Computed values

## reaction Ru(hfac)2(CO)2* → Ru(hfac)2(CO)* + CO* on Ru(0001) precovered with 3.8 NH per nm², 1.59 nm² cell, hfac: hexafluoroacetylacetonate
harmonic transition-state theory on r²SCAN+rVV10//rev-vdW-DF2 results
remark: the same calculation in rev-vdW-DF2 missed its lab check on clean surfaces' barriers; any barrier to entering the layer is left out; may be too fast, as any rise to the separated fragments isn't counted
log10 of the reaction probability per collision from the gas (300 °C, if the layer doesn't block it): 0.0

## silicon carbide (SiC) [P6$_{3}$mc], wurtzite, uniaxial tension along [10$\bar{1}$0], all other stress components relaxed
r2SCAN meta-GGA results
transverse strain (perpendicular to the load and to [-12-10], at 1% tensile strain): -0.1 %
transverse strain (perpendicular to the load and to [-12-10], at 2.5% tensile strain): -0.2 %
transverse strain (perpendicular to the load and to [-12-10], at 5% tensile strain): -0.4 %
transverse strain (perpendicular to the load and to [-12-10], at 7.5% tensile strain): -0.5 %
transverse strain (perpendicular to the load and to [-12-10], at 10% tensile strain): -0.7 %
transverse strain (perpendicular to the load and to [-12-10], at 12.5% tensile strain): -0.8 %

## freestanding Hf$_{0.5}$Zr$_{0.5}$O$_{2}$ membrane with (111) faces and 3 cation layers, derived from the polar oIII polymorph (Pca2_1), polar axis: c, ordering: alternate Hf/Zr planes, surface substitution: O → 2 F, count on each face: 4 per 45 Å² cell
one-shot HSE06 on r²SCAN+rVV10 orbitals and geometries results
remark: not checked against measurements; includes the effect of the field from its faces' net charge; it may have no barrier to the lower form; only metastable
excess energy per surface area (mean of both faces, relative to the crystal and free HF and H2O at 0 K): -0.833 J/m²
energy relative to the bulk monoclinic (P21/c) phase and free HF and H2O at 0 K: -327.2 meV per cation

## hafnon (hafnium silicate), Mn$_{Hf}$ defect, charge 0, spin 3/2, about C2v symmetry, nucleus: Mn with 6 O at 1.91 to 2.11 Å, part of the defect and with the most spin
r²SCAN on HSE06 geometries results
remark: transition-metal guests' couplings missed their lab check; the orbital term is left out, and may be large
isotropic ⁵⁵Mn hyperfine coupling a: -125 MHz
axial ⁵⁵Mn hyperfine coupling b (A∥ = a + 2b): 5.23 MHz

## InGaZnO4 [P2/m], N on O's site next to a vacancy of In, Ga and Zn ordered in rows, charge +1, spin 1/2, on the In site with 6 O at a mean 2.19 Å and the O site with 1 Ga and 3 In at a mean 2.15 Å, about C1 symmetry, nucleus: Ga with 5 O at 1.86 to 2.11 Å, 2.95 Å from the atom with the most spin
HSE06 hybrid DFT results
remark: the isotropic part lacks core polarization
isotropic ⁶⁹Ga hyperfine coupling a: 22.9 MHz
axial ⁶⁹Ga hyperfine coupling b (A∥ = a + 2b): 1.74 MHz

## Al$_{3}$GaP$_{4}$ [P$\bar{4}$3m], Na$_{Ga}$ defect, atomically ordered alloy
HSE06 hybrid DFT results
zero phonon line (electron capture at charge -1): 1.34 eV
relaxation energy (electron capture at charge -1): 0.33 eV
mean phonon energy (electron capture at charge -1): 38 meV
lower bound on the Huang Rhys factor (electron capture at charge -1): 8.6
classical barrier to nonradiative capture (electron capture at charge -1): 0.79 eV
emission peak if radiative (electron capture at charge -1): 1.01 eV

## beta-gallium(III) oxide [C2/m], Ca$_{Ga}$-Va$_{O}$ associate, Ga site with 4 O neighbours at a mean 1.84 Å and O site with 3 Ga neighbours at a mean 1.91 Å, magnetic moment 2 μ_B at q = +3 and 1 μ_B at q = +2
HISS results
remark: such values missed their lab check
relaxation energy (charge +3, from the geometry of charge +2): 1.43 eV
Huang Rhys factor (charge +3, from the geometry of charge +2): 40
effective phonon energy (charge +3, along the +3/+2 configuration coordinate): 31 meV
relaxation energy (charge +2, from the geometry of charge +3): 1.58 eV
Huang Rhys factor (charge +2, from the geometry of charge +3): 38
effective phonon energy (charge +2, along the +3/+2 configuration coordinate): 37 meV

## second intermediate in the aqueous cleavage of the Ge-N bond of GeF3-NHGe(OH)3 (a cluster model of the oxidised surface of a nitride of Ge) by OH⁻, 3 further explicit waters, etchant at 1 mol/L, associative path; at this point: adduct
ωB97M-V/SMD//B3LYP-D4 results
Ge-N Wiberg bond order (bond to the leaving group): 0.77
intrinsic atomic orbital charge on the central Ge: 1.81 e
intrinsic atomic orbital charge on the leaving N: -1.08 e
Ge-O Wiberg bond order (new bond): 0.72

## amorphous In-Ga-Zn-O (In:Ga:Zn = 4:1:1), In atom (neighbours O at 2.07, 2.11, 2.12 and 2.29 Å; H at 2.40 Å; nearest metal Zn at 2.90 Å; 1.94 Å from the defect) at an O vacancy with one H 3.5 Å away (charge 0; as H on metal; the missing O was bonded to 2 In, 1 Ga and 1 Zn; the metals nearest to the vacant site are Zn at 1.9 Å, In at 1.9 Å, Zn at 2.7 Å, In at 2.7 Å and In at 3.5 Å)
r2SCAN meta-GGA results
remark: not checked against measurements; a learned potential made the glass; it may ionize in a larger cell; this method's Ga and In couplings were 30 to 70% too small in two measured radicals; the isotropic part lacks core polarization; this form is never the stable one in HSE06
isotropic ¹¹⁵In hyperfine coupling: 1502 MHz
principal ¹¹⁵In hyperfine value (smallest in size): 1450 MHz
principal ¹¹⁵In hyperfine value (middle in size): 1452 MHz
principal ¹¹⁵In hyperfine value (largest in size): 1604 MHz

## Ti5Si3 [P63/mcm], B trapped at a vacancy of Ti, the lowest of the inequivalent Ti sites, B next to 1 Si and 8 Ti, one Si atom moved from its own site to a site of Ti
PBEsol on rescaled r²SCAN geometries results
remark: not checked against measurements; a site further from the vacancy may bind it more
binding energy of interstitial B to the vacancy (positive if they attract, without zero-point energy): -0.74 eV
binding energy of interstitial B to the vacancy (positive if they attract, with zero-point energy from r2SCAN): -0.71 eV

## C_O + H near the a-Al$_{2}$O$_{3}$/bixbyite-In$_{2}$O$_{3}$(001) interface, distance to interface 1: 2.5 Å, bixbyite In$_{2}$O$_{3}$ side
r2SCAN meta-GGA results
remark: one site in one model; the defect moves or rebonds away from this site; an unsure charge correction; the passivant doesn't stay bonded at the defect; includes a wider rearrangement of the stack; its depth differs with its charge; not checked against measurements
binding energy (positive if bound) relative to a free H atom (Fermi level at the VBM of bixbyite In2O3): 5.33 eV
binding energy (positive if bound) relative to a free H atom (Fermi level at mid-gap of bixbyite In2O3): 4.50 eV

## monoclinic (P21/c) ZrO2 with Y on 3.12% of the cation sites and H on 1.56% of the anion sites, stress-free, one quasi-random Zr31YO63H cell
r²SCAN+rVV10 results
mean Born effective charge of Y: 3.87 e
mean Born effective charge of Zr: 5.28 e
mean Born effective charge of O: -2.65 e
mean Born effective charge of H: -0.91 e

## (0001) surface of β-Si$_{3}$N$_{4}$ bearing 6.0 NH$_{2}$ and 6.0 NH per square nanometer, band of the skeletal bend at C bonded to O and Ru (mixed with the skeletal bend at Ru bonded to six C and N; the higher in wavenumber of 2 such; one mode per cell) at the reacting site after the step Ru(chd)(CO)3 → Ru(chd)(CO)2* + CO (chd = 1,3-cyclohexadiene), cell area 1.5 nm²
rev-vdW-DF2 results
remark: such values missed their lab check in r2SCAN+rVV10; the product may have lower forms; less sure, as it couples to atoms that were held
harmonic wavenumber: 589 cm-1

## polar orthorhombic hafnia [Pca2$_{1}$], C$_{O}$ defect, O site, CN = 4 (Hf), d$_{avg}$ = 2.18 Å, M = 0 μB (q = +6), 1 μB (q = +5), metastable at q = +6
r2SCAN meta-GGA results
remark: it has rearranged away from the named sites; one charge is never the lowest (negative U); an unsure charge correction; a lower structure may be missing
mass-weighted displacement ΔQ between the charge states (+6/+5): 3.17 amu^½ Å
largest displacement of an atom between the charge states (+6/+5): 0.29 Å

## pseudomorphic Si0.75Ge0.25 on Si(001), Si atom (bonded to 3 Si at 2.35 to 2.49 Å; 2.1 Å from the defect's centre; 7.5 Å into the Si0.75Ge0.25 from the other interface) at a Si vacancy (charge 0; 7.6 Å into the Si0.75Ge0.25 from the interface) in a stack
r²SCAN ΔSCF on HSE06 geometries results
remark: atoms' shifts narrowly missed their lab check; one small model of the interface; the frozen core made Si's shifts 12% too large in test molecules
core-level Si 2p binding-energy shift (relative to the mean line inside the Si0.75Ge0.25 without the defect): -0.14 eV

## [Ca(NO$_{3}$)(OH)(H$_{2}$O)$_{5}$] species in an aqueous medium, distorted pentagonal bipyramidal, singlet, ligand bound by 1 O; ligand, in any protonation state: nitrate
ωB97M-V/SMD//B3LYP-D4 with no outer waters results
HOMO energy: -9.973 eV
LUMO energy (may be a diffuse state): 0.503 eV
continuum solvation energy: -160.5 kJ/mol
dipole moment: 9.28 D